Compound & Space group & Functional & Remark & Energy relative to the octahedral (1T) structure [meV/atom] \\
\hline
2H-vanadium disulfide & - & r²SCAN & doubtful: it includes the strain energy of another functional's geometry & -64.45 \\
SiTe2 & Pa-3 & HSE06 & doubtful: it includes the strain energy of another functional's geometry & 217.9 \\
cubic TiTe$_{2}$ (titanium ditelluride) & Pa$\bar{3}$, cubic & HSE06+D3(BJ) & doubtful: it includes the strain energy of another functional's geometry & 126.6 \\